Calculated properties

1. zinc-blende Si<sub>0.5</sub>Ge<sub>0.5</sub> (#216): r²SCANh calculated bandgap 1.22 eV; vs observed: Si0.5Ge0.5 (alloy, amorphous): optical gap = 1.45 eV (film, hydrogenated a-Si,Ge:H, about 50 at.% Ge, glow discharge, Tauc plot)
2. Cd<sub>2</sub>HgZnTe<sub>4</sub> (#156), +4.5% [0001]/[11-20] shear strain: HSE06 (remark: without LO-TO splitting) highest Γ-point phonon frequency 177 cm^-1